Crystal	Case	Theory	Remark	Lower limit on ν_i of the TS imaginary mode [cm^-1]
hydroxylated α-cristobalite SiO2(101) (single silanols, 4.9 OH/nm²)	reaction Ga-O-H* + Ti(OMe)4 → Ga-O-Ti(OMe)3* + MeOH (next cycle's ligand exchange; following O-H* + GaMe3 → O-GaMe2* + CH4 and then O-GaMe2* + H2O → O-GaMe(OH)* + CH4 and then O-GaMe(OH)* + H2O → O-Ga(OH)2* + CH4; the grafted Ga is bonded to one O and one OH of the surface), 1.63 nm² cell	r2SCAN+rVV10	the reference surface relaxed to a lower form; the starting fragment isn't quite the equation's; so low a frequency is only rough	74